a bilayer of HfSSe (Se-Hf-S from the bottom) on GaSe with its upper layer shifted 5/12 of the cell's long diagonal from AbbA AbC stacking (notation read upward, anions as capital letters, coherently strained to a shared lattice, AbbA-BcA at 1/3) was studied in r2SCAN+rVV10 (remark: not checked against measurements), where its E_rel vs. AbbA BcA stacking equals 9.17 meV per unit cell, its perpendicular distance between facing atomic planes of neighbouring layers equals 3.290 Å and its potential step ΔV (upper minus lower vacuum) equals 8.8 mV. Within HSE06-D3(BJ) on r2SCAN+rVV10 geometries, a bilayer of ZrSSe (Se-Zr-S from the bottom) on GaSe midway between AbbA BcA and AbbA CaB stacking (stacking sequence read from the bottom up, capital letters denote anions, lattice-matched by strain) (remark: not checked against measurements; sensitive to the layer spacing, which this method didn't relax) is found to have an E_rel vs. AbbA BcA stacking of 29.51 meV per unit cell.